Simulation summary

[r²SCAN] Na2Si3O7·H2O [P21/c]: electrons per atom (filled shells, H 1s) = 0.4, band centre from the valence band top (filled shells, H 1s) = -6.11 eV, electrons per atom (filled shells, Si 3p) = 0.9, band centre from the valence band top (filled shells, Si 3p) = -4.59 eV, electrons per atom (filled shells, O 2p) = 5.2, band centre from the valence band top (filled shells, O 2p) = -2.71 eV
[r²SCAN] La2RuPt3Ga4 [P-4m2]: electrons per atom (filled shells, Pt 5d) = 8.9, band centre from the Fermi level (filled shells, Pt 5d) = -3.68 eV, electrons per atom (filled shells, Ga 4s) = 1.1, band centre from the Fermi level (filled shells, Ga 4s) = -6.82 eV, electrons per atom (filled shells, Ga 4p) = 2.1, band centre from the Fermi level (filled shells, Ga 4p) = -3.16 eV
[r²SCAN] NbW8 [I4/mmm]: electrons per atom (filled shells, Nb 4d) = 4.3, band centre from the Fermi level (filled shells, Nb 4d) = -2.69 eV, electrons per atom (filled shells, W 5d) = 4.9, band centre from the Fermi level (filled shells, W 5d) = -3.02 eV
[r²SCAN] La₃Ir₃Zn₂ [No. 63]: electrons per atom (filled shells, La 5d) = 2.3, band centre from the Fermi level (filled shells, La 5d) = -2.61 eV, electrons per atom (filled shells, La 4f) = 0.2, band centre from the Fermi level (filled shells, La 4f) = -1.95 eV, electrons per atom (filled shells, Ir 5d) = 8.2, band centre from the Fermi level (filled shells, Ir 5d) = -2.33 eV